First-principles data

## C12H12Na2O14Rb2 (P-1)
r2SCAN+rVV10 results
elastic constant (C44): 18.5 GPa
elastic constant (C55): 18.6 GPa
elastic constant (C66): 23.7 GPa
elastic constant (C14): 11.6 GPa
elastic constant (C15): 8.3 GPa
elastic constant (C16): 13.7 GPa

## SnPdEr (P-62m)
r2SCAN results
elastic constant (C11): 173 GPa
elastic constant (C12): 68.3 GPa
elastic constant (C13): 87.0 GPa
elastic constant (C33): 134 GPa
elastic constant (C44): 60.7 GPa

## AlNi9Cr2 (P4/mmm)
r2SCAN results
elastic constant (C11): 272 GPa
elastic constant (C12): 158 GPa
elastic constant (C13): 153 GPa
elastic constant (C33): 270 GPa
elastic constant (C44): 146 GPa
elastic constant (C66): 149 GPa

## (NH4)2Nd2(CO3)(C2O4)3·2H2O (P-1)
r2SCAN+rVV10 results
elastic constant (C45): -4.3 GPa
elastic constant (C46): -9.5 GPa
elastic constant (C56): 5.9 GPa

## In2BiSbTe4 (P2/m)
r2SCAN+rVV10 results
elastic constant (C44): 43.5 GPa
elastic constant (C55): 42.9 GPa
elastic constant (C66): 28.1 GPa
elastic constant (C15): -21.4 GPa
elastic constant (C25): 21.6 GPa
elastic constant (C35): 0.2 GPa

## Ba4Ta2O9 (P-3c1)
r2SCAN results
elastic constant (C11): 166 GPa
elastic constant (C12): 109 GPa
elastic constant (C13): 36.6 GPa
elastic constant (C33): 107 GPa
elastic constant (C44): 19.6 GPa
elastic constant (C14): 8.8 GPa

## TiNi3Te4 (P-43m)
r2SCAN results
elastic constant (C11): 61.0 GPa
elastic constant (C12): 31.9 GPa
elastic constant (C44): 18.7 GPa

## SrCrO4 (strontium chromate) (I4_1/amd)
r2SCAN results
elastic constant (C11): 126 GPa
elastic constant (C12): 16.2 GPa
elastic constant (C13): 38.8 GPa
elastic constant (C33): 180 GPa
elastic constant (C44): 26.1 GPa
elastic constant (C66): 1.9 GPa

## ZnNaHP2O7 (P-1)
r2SCAN results
elastic constant (C44): 27.9 GPa
elastic constant (C55): 34.7 GPa
elastic constant (C66): 47.3 GPa
elastic constant (C14): -3.1 GPa
elastic constant (C15): 0.1 GPa
elastic constant (C16): 8.0 GPa

## Al5Au2Sr (Immm)
r2SCAN results
elastic constant (C44): 50.3 GPa
elastic constant (C55): 47.0 GPa
elastic constant (C66): 55.3 GPa

## Al3CoSc (Pnma)
r2SCAN results
elastic constant (C11): 194 GPa
elastic constant (C12): 54.4 GPa
elastic constant (C13): 69.9 GPa
elastic constant (C22): 181 GPa
elastic constant (C23): 81.4 GPa
elastic constant (C33): 174 GPa

## MnRb2Cl5 (I4mm)
r2SCAN+U+rVV10 results
elastic constant (C11): 24.6 GPa
elastic constant (C12): 10.6 GPa
elastic constant (C13): 13.9 GPa
elastic constant (C33): 22.2 GPa
elastic constant (C44): 8.3 GPa
elastic constant (C66): 8.8 GPa